Calculated properties

Compound, Symmetry, Case, Method, Remark, Result
Ag2CdGeTe3S, #8, -, HSE06, -, net magnetic moment 0.0 μB/atom
epsilon-InSe, -, -, r2SCAN's bands fitted to HSE06's (with spin-orbit coupling), -, "band gap of the bands used, in HSE06 with spin-orbit coupling 1.13 eV"
In4Sb3P, #25, -, r2SCAN+rVV10, -, net magnetic moment 0.0 μB/atom
Rb2Mn3Te4, #72, temperature: 300, "Boltzmann equation in PET-OMat, on a structure that the potential relaxed and DFT didn't", without scattering by spins, mean lattice thermal conductivity at 300 K by the Boltzmann equation in a learned potential 0.50 W/(m K); lattice thermal conductivity in its best direction at 300 K by the Boltzmann equation in a learned potential 0.64 W/(m K); lattice thermal conductivity in its worst direction at 300 K by the Boltzmann equation in a learned potential 0.28 W/(m K); ratio of the best direction's lattice thermal conductivity to the worst's at 300 K by the Boltzmann equation in a learned potential 2.29; mean lattice thermal conductivity with one isotope of each element at 300 K by the Boltzmann equation in a learned potential 0.50 W/(m K); lattice thermal conductivity along a at 300 K by the Boltzmann equation in a learned potential 0.64 W/(m K)
Mg2ZnS3, #9, -, r2SCAN, -, density 2.70 g/cm³; energy above competing phases 29 meV/atom; cohesive energy 3.70 eV/atom
NaCa2OsO6, #4, -, r2SCAN, -, net magnetic moment 0.1 μB/atom
Th3AsN3, R-3, -, r2SCAN, -, density 8.86 g/cm³; energy above competing phases 3 meV/atom; cohesive energy 6.83 eV/atom
Mg3Hg2Se5, #119, -, "AMSET without the carriers' screening of phonons (r2SCAN's bands fitted to HSE06's, with spin-orbit coupling)", -, share of polar phonons in the pure crystal's scattering of holes at 600 K 95 %; ratio of the best axis's peak power factor with holes at 600 K by AMSET to the worst axis's at that doping 17.5; peak power factor with holes at 600 K by AMSET along the best axis 9.3 μW/(cm K²); conductivity with 10¹⁹ holes per cm³ at 600 K by AMSET 6 S/cm; mobility with 10¹⁹ holes per cm³ at 600 K by AMSET 4 cm²/(V s)
Y4PtAg3, #229, -, r2SCAN, -, phonon-limited resistivity at 300 K 22 μΩ cm
Sn2TeSe, #6, -, r2SCAN+rVV10, -, width of the hyperbolic range of photon energy 0.00 eV; chroma C* 7; lightness L* 84; redness a* -3; yellowness b* 6; share of sunlight that a flat surface absorbs 40 %
AgSbSiO5, #52, "gap: G0W0, wavelength: 589, thickness: 500", "an independent-particle absorption spectrum (r2SCAN, shifted to G0W0's gap)", -, computed height of the onset of absorption above the band gap 0.93 eV; refractive index at 589 nm 1.72; birefringence at 589 nm 0.025
La5Te7, #12, -, "r2SCAN+rVV10, with independent particles", -, film's extinction coefficient k at 193 nm 2.00; film's refractive index n at 193 nm 1.52; thickness for an optical density of 3 at 193 nm 54 nm
Sc3CoSi2, Pnma, (001) surface, r2SCAN, -, work function 3.4 eV
Ca(N3)2, #70, -, HSE06, -, computed band gap 4.8 eV
Sc2GeTe4, C2/m, -, Boltzmann equation in the hybrid HSE06, -, "share of the lattice thermal conductivity that is tunnelling between modes at 300 K by the Boltzmann equation in HSE06 21.82 %; ratio of the best direction's lattice thermal conductivity to the worst's at 300 K by the Boltzmann equation in HSE06 1.34; lattice thermal conductivity in its worst direction at 300 K by the Boltzmann equation in HSE06 0.78 W/(m K); mean width of the phonons, as a share of their frequency, in HSE06 at 300 K 6.6 %; mean lattice thermal conductivity at 300 K by the Boltzmann equation in HSE06 0.89 W/(m K)"
Ta2Te9, P-1, -, perturbation theory (r2SCAN), -, "electronic permittivity, as AMSET was given it 14.0"
Nb3Al2C, P4132, -, r2SCAN, -, bulk modulus 199 GPa
Sc2HfN2, Immm, -, "the Boltzmann equation for a metal (on r2SCAN's electron-phonon coupling, with PBEsol's spin-orbit correction)", -, "mean free path of electrons at 300 K in r2SCAN, with any correction for spin-orbit coupling 4.8 nm; phonon-limited resistivity at 300 K in r2SCAN, with any correction for spin-orbit coupling 29.04 μΩ cm; resistivity at 300 K of a square wire 8 nm wide in r2SCAN, with any correction for spin-orbit coupling 29.9 μΩ cm; Drude lifetime of the electrons at 300 K in r2SCAN, with any correction for spin-orbit coupling 9.9 fs; ratio of the highest to the lowest resistivity by direction in r2SCAN, with any correction for spin-orbit coupling 3.65; phonon-limited resistivity at 300 K along the best direction in r2SCAN, with any correction for spin-orbit coupling 21.10 μΩ cm"
CuMnO2, C2/m, -, r2SCAN+U, -, computed Kane energy of the transition across the least direct gap 0.25 eV; computed height of the onset of absorption above the band gap 0.30 eV; birefringence at 589 nm 1.178; refractive index at 589 nm 2.89
Ca3SnSe4, R-3m, (0001) surface, r2SCAN+rVV10, may be polar, surface energy 1.8 J/m2
TlMnF4, #15, -, r2SCAN+U, -, computed least direct gap 2.06 eV; computed band gap with spin-orbit coupling 1.98 eV
AgMg2GaS4, #121, -, r2SCAN, -, lattice thermal conductivity in its best direction at 300 K by the Boltzmann equation in r2SCAN 3.68 W/(m K)
YPdAg, #63, -, r2SCAN+rVV10, -, density 8.34 g/cm³; energy above competing phases 0 meV/atom; cohesive energy 4.62 eV/atom; states at Fermi level 0.49 per eV per atom
CaCd3Se4 (1 1 0) surface, #215, -, r2SCAN+rVV10, -, surface energy 0.5 J/m2